Computed values

Formula	Symmetry	System	Functional	Remark	Result
LaNiSi2 (11-20) surface	R-3m	5.9 Å thick	AM05	doubtful	mean density of states in a window of roughly ±0.2 eV centred on EF 0.531 states/eV per atom
Pt6In8Si	R-3	-	r2SCAN meta-GGA	-	a 7.736 Å; length of lattice vector c 16.94 Å; density 12.01 g/cm3; avg. NN distance rNN 2.651 Å; average distance from In to its 11 nearest neighbors 3.010 Å